{"formula": "N vacancy near the SiO2/Si3N4 interface", "case": "3-coordinated site (all Si) in amorphous Si3N4, 6.2 Å away from interface 2", "xc": "r2SCAN meta-GGA", "remark": "one site in one model; a nearby site is lower; a lower state of another sort isn't counted; the same calculation in HSE06 missed its lab check", "thermodynamic transition level ε(+1/0) relative to the valence band maximum of amorphous Si3N4 [eV]": 1.04}